First-principles data

Calculations on MgNi2O3 in P-3m1 with PET-OMat-S (machine-learned potential) yield an atomic volume of 9.5 Å³ per atom.